{"compound": "the reaction CH3OH* → CH2OH* + H* on Al-terminated θ-CuAl2(001)", "method": "harmonic transition-state theory on RPBE//rev-vdW-DF2", "log10 of the forward rate constant in s⁻¹ (200 °C)": -4.2, "log10 of the forward rate constant in s⁻¹ (300 °C)": -1.4, "log10 of the forward rate constant in s⁻¹ (400 °C)": 0.7, "log10 of the backward rate constant in s⁻¹ (300 °C, per site at unit coverages)": 1.4, "log10 of the reaction probability per collision from the gas (300 °C)": -15.2}
{"compound": "hcp Ru (213̄1) twin boundary, Mo segregant", "system": "one solute atom per 0.93 nm²", "method": "r2SCAN", "remark": "not checked against measurements; the host has moments that may be an artifact", "free-surface segregation energy from a substitutional site in bulk Ru (negative if bound) (solute at its most stable site on either fracture surface) [eV]": -0.33}
{"compound": "a-InGaZnO₄ at a low density of 4.75 g/cm³", "system": "Ga atom (bonded to 4 O; 3.77 Å from the defect) at an O vacancy holding one H (charge -1; as H on metal; the missing O was bonded to 2 In, 1 Ga and 1 Zn; nearest metals Ga at 1.7 Å, Zn at 2.6 Å, In at 2.6 Å, In at 3.0 Å and Zn at 3.4 Å)", "method": "r2SCAN", "remark": "not checked against measurements; a learned potential made the glass; it may ionize in a larger cell; metals trap two of the electrons, and in HSE06 such forms are almost never as stable as charge +1; includes a lasting rearrangement of the glass; without the cell's charged background, about 0.2 eV higher per unit of positive charge; with the core hole its sign may differ", "initial-state Ga 1s binding-energy shift (relative to its element's mean in the defect-free film) [eV]": 0.05, "initial-state Ga 1s binding-energy shift (relative to the same atom without the defect) [eV]": -0.16}
{"compound": "clean Si₀.₅Ge₀.₅(100)-p(2×2) with buckled dimers", "system": "Si atom (in C4H12NSi; bonded to 2 C and N, and to Ge of the surface) of reacted SiMe2(NMe2)2 (split into C4H12NSi (on Ge and Si) and C2H6N (on Si)), coverage 0.82 per nm²", "method": "r2SCAN+rVV10", "remark": "one random arrangement of the alloy; other products may be lower", "shortest bond length Si-C [Å]": 1.86, "longest bond length Si-C [Å]": 1.87, "bond length Si-N [Å]": 1.94, "bond length Si-Ge (to the surface) [Å]": 2.42, "height above the adsorbate-free surface's top heavy atom [Å]": 1.5}
{"compound": "SnBr₃⁺ + I + 2e⁻ channel in electron ionization of gaseous SnBr₃I", "method": "PBE0-D3(BJ)//ωB97X-D3(BJ)", "remark": "not checked against measurements", "thermochemical threshold energy at 0 K [eV]": 10.59}
{"compound": "one Zn atom on free-standing monolayer 1H-MoSe2 with a vacancy of one Mo and all its six Se neighbours", "method": "RPBE on r2SCAN+rVV10 geometries", "remark": "the same calculation in r2SCAN+rVV10 missed its lab check; the empty opening is metastable", "binding energy (at its deepest site, against the free atom, positive if bound) [eV]": 2.63, "energy relative to an adatom on the pristine sheet (at its deepest site) [eV]": -2.77}
{"compound": "a-In-Ga-O (cation ratio In:Ga = 2:1)", "system": "O atom (bonded to 2 In and 1 Ga at 1.80 to 2.19 Å), defect-free, quenched sample 1", "method": "HSE06 on r2SCAN geometries", "remark": "such values missed their lab check; a learned potential made the glass", "quadrupole coupling C_Q of ¹⁷O [MHz]": 5.32}
{"compound": "a Si dangling bond (backed by one Ge, one O and one Si) near the interface of HfO2/SiO2 on Si0.75Ge0.25(001) strained to Si", "system": "0.6 Å into the Si0.75Ge0.25 from interface 1, the upper (001) face of Si0.75Ge0.25 against SiO2, total charge 0, reaction: Si• + HF → Si-F + H", "method": "r2SCAN", "remark": "one path at one site in one model; the released atom ends up bonded, not free; not checked against measurements", "energy of the transition state relative to the neutral dangling bond alone and HF in the gas [eV]": 0.74, "energy of the final state relative to the neutral dangling bond alone and HF in the gas [eV]": -1.12, "reaction energy from separated reactants to separated products [eV]": -0.13}
{"compound": "Ga dangling bond (backed by three N) with added OH near the interface of SiO2 on the polar faces of GaN", "system": "0.7 Å into the GaN from interface 1, the Ga face, (0001), of GaN against SiO2", "method": "HSE06", "remark": "one site in one model; the site was built around H, so may be tight; a lower structure may be missing; the passivant also bonds to other atoms; not checked against measurements", "binding energy (positive if bound) relative to a free OH radical (charge 0 before and after) [eV]": 4.51, "binding energy (positive if bound) relative to a free OH radical (Fermi level at the CBM of GaN) [eV]": 4.51}
{"compound": "the gas-phase reaction InMe2(OSiMe3) → InMe2 + OSiMe3", "method": "PBE0-D3(BJ)", "In-O distance to the leaving ligand in the reactant [Å]": 2.006, "total Wiberg-Mayer bond order to the leaving ligand": 0.72, "relaxed force constant of the bond that breaks [N/m]": 261, "Bader charge on the leaving ligand in the reactant [e]": -0.71, "electronic dissociation energy to unrelaxed fragments [kJ/mol]": 423}
{"compound": "α-quartz silica", "system": "Ga(Si) defect, charge +1, spin 1, about C1 symmetry, nucleus: Ga with 4 O at 1.74 to 1.93 Å, part of the defect, 1.89 Å from the atom with the most spin", "method": "HSE06", "remark": "HSE06, which gave the structure, may spread the hole too far; the isotropic part lacks core polarization", "isotropic ⁶⁹Ga hyperfine coupling a [MHz]": -76.1, "axial ⁶⁹Ga hyperfine coupling b (A∥ = a + 2b) [MHz]": 1.29}
{"compound": "Rh₂Si", "space_group": "Pnma", "system": "(001) face, outer planes as cut: Si/Rh/Rh/Si at depths of 0.0/0.3/1.3/1.6 Å, axes: 5.5 × 3.9 × 7.4 Å", "method": "rev-vdW-DF2", "remark": "not checked against measurements", "work function [eV]": 4.90}
{"compound": "aluminum arsenide", "space_group": "F4̄3m", "system": "(110) antiphase boundary, after sliding sideways from the ideal structure, with 10×10²⁰ free electrons per cm³", "method": "PBEsol on r2SCAN geometries", "remark": "not checked against measurements", "fault energy [mJ/m²]": 830}
{"compound": "4H-SiC(0001), with one H on each top Si atom, after adsorbing 3.1 HF per nm²", "system": "0.98 nm² cell", "method": "r2SCAN+rVV10", "remark": "a rebuilt layer, which a real surface needn't reach; on the hexagonally stacked one of this polytype's two terraces; this method missed its lab check on level shifts", "shift of the vacuum level from the unmodified surface (against the potential deep in the slab) [eV]": 0.11}
{"compound": "one helium atom on suspended defect-free monolayer 1H-TaS₂", "method": "rev-vdW-DF2", "zero-point correction to the energy relative to the free gas (at the transition state for passing through) [eV]": 0.087}
{"compound": "molybdenum", "space_group": "Im3̄m", "system": "exchange of a solute Sn atom with a neighboring Mo vacancy, 2.73 Å jump with fractional vector 0.5, 0.5, 0.5", "method": "PBEsol + a wind-force scattering model", "remark": "the same calculation in r2SCAN missed its lab check; its sign is often wrong in transition metals", "electron-wind coefficient K, the wind's effective charge times the resistivity (negative if pushed along the electron flow) (current along the jump) [μΩ cm]": 57}